DFT results

According to rev-vdW-DF2//r²SCAN+rVV10, the reaction O-Sn(NMe2)3* + N2H4 → O-Sn(NMe2)2(NHNH2)* + HNMe2 (co-reactant's ligand exchange; following O-H* + Sn(NMe2)4 → O-Sn(NMe2)3* + HNMe2; the grafted Sn is bonded to one O of the surface) on α-cristobalite SiO<sub>2</sub>(101) with a single-silanol surface concentration of 4.9 × 10¹⁴ cm⁻² (simulation cell of area 1.63 nm²) (remark: r2SCAN+rVV10 missed its lab check on barriers; a barrierless path may exist) has an intrinsic activation energy (adsorbed state to transition state) of 0.05 eV, an E(TS) − E(separated reactants) of -0.77 eV, an E<sub>a</sub>,rev (from adsorbed products) of 0.00 eV and an overall kinetic barrier (largest E<sub>later</sub> − E<sub>earlier</sub> over all pairs of states, counting desorption) of 0.74 eV.
According to r²SCAN+rVV10, the etch step *GaBr + HBr(g) → *GaBr-Br + H (on 1 P), where Br is shared with Ga (HBr splitting its H-Br bond; once the site has reacted with 1 HBr) on bare GaP(110) (1.25 nm² cell) (remark: not checked against measurements; a barrierless path may exist; a higher saddle may lie on the way; the saddle covers only a later part of the step) has a forward activation energy, relative to the initial state (IS) of 1.01 eV and an energy of the TS referenced to the separated reactants of -0.78 eV.
According to rev-vdW-DF2//r²SCAN+rVV10, the reaction SnCl3* → SnCl2* + Cl* (decomposition of an adsorbed fragment; the group's Cl moves to a surface Si atom that is three or more bonds from its site, and its Sn atom bonds to a surface Si atom that is three or more bonds from its site) at the two atoms of one dimer (Si-SnCl3 and Si-Cl) on otherwise clean Si(001)-2×1 (2.36 nm² cell) (remark: r2SCAN+rVV10 missed its lab check on barriers; a higher saddle may lie on the way; may be too high, as neighbouring dimers tilt alike at a saddle; the saddle covers only a later part of the step; the surface rearranged as it relaxed) has an activation energy relative to the initial point of the path of 0.16 eV and an overall reaction barrier, maximum energy rise from any state to a subsequent state of 0.18 eV.
At the RPBE//r²SCAN+rVV10 level, the etch step (*N)2(*NH)SiF + HF(g) + H2O(g) → (*N)(*NH)SiF2 + *NH + H2O(g) (HF breaking the Si-N back bond (to *N), with H2O as the proton's relay) on F/NH-terminated β-Si<sub>3</sub>N<sub>4</sub>(0001) (6.0 F/nm², 6.0 NH/nm²) (in-plane cell area of 1.50 nm²) (remark: r2SCAN+rVV10 missed its lab check on barriers) shows a barrier height ΔE‡ above the adsorbed pre-reaction complex of 1.49 eV, a ΔE‡ measured from the separated reactants of 1.16 eV and a reverse barrier height measured from the adsorbed product state of 0.41 eV.
At the RPBE//r²SCAN+rVV10 level, the etch step F2(g) → F (on 1 O) + F (on 1 Ti) (F2 breaking its F-F bond) on clean (101) surface of TiO<sub>2</sub> (anatase, I4_1/amd) (in-plane cell area of 1.16 nm²) (remark: not checked against measurements) shows a barrier height ΔE‡ above the adsorbed pre-reaction complex of 0.08 eV, a ΔE‡ measured from the separated reactants of 0.19 eV, a reverse activation energy of 1.73 eV and an effective barrier (largest energy rise from an earlier to a later state along the pathway) of 0.19 eV.
According to HSE06-D3(BJ)//r²SCAN+rVV10, the reaction Ge-H* + Hf(NEtMe)4 → Ge-NEtMe* + HfH(NEtMe)3 (ligand's swap with surface hydrogen) on Ge(100) (2×1) surface with two H per dimer, one on each dimer atom (surface supercell of 1.28 nm²) (remark: not checked against measurements; crowded by its periodic images) has a ΔE‡ (from the adsorbed state) of 1.02 eV, an apparent barrier referenced to separated reactants of -0.03 eV and an activation energy of the reverse reaction starting from the adsorbed products of 0.29 eV.
At the HSE06-D3(BJ)//r²SCAN+rVV10 level, the etch step HBr(g) → Br (on 1 Zr) + H (on 1 O) (HBr splitting its H-Br bond, starting over Zr and O) on hydroxylated monoclinic ZrO2(-111), with 2.3 terminal OH, 2.3 bridging OH and 2.3 H2O per nm² (1.33 nm² cell) (remark: not checked against measurements) shows a barrier height ΔE‡ above the adsorbed pre-reaction complex of 0.08 eV, a ΔE‡ measured from the separated reactants of -0.39 eV, a reverse activation energy of 1.45 eV and an effective barrier (largest energy rise from an earlier to a later state along the pathway) of 0.08 eV.
At the r²SCAN+rVV10 level, the etch step (*Ge)2(*SiH)Ge• + SF6(g) → (*Ge)2(*SiH)GeF + SF5(g) (the dangling bond taking F from SF6) on Si<sub>0.5</sub>Ge<sub>0.5</sub>(100)-(2×1):H (one H per dimer atom) (in-plane cell area of 1.22 nm²) (remark: this method missed its lab check on barriers; one random arrangement of the alloy; semilocal DFT tends to lower or remove radicals' barriers) shows a barrier height ΔE‡ above the adsorbed pre-reaction complex of 0.44 eV, a ΔE‡ measured from the separated reactants of 0.19 eV, a reverse barrier height measured from the adsorbed product state of 1.14 eV and an overall barrier height (greatest energy of any state above any preceding one, desorption steps included) of 0.44 eV.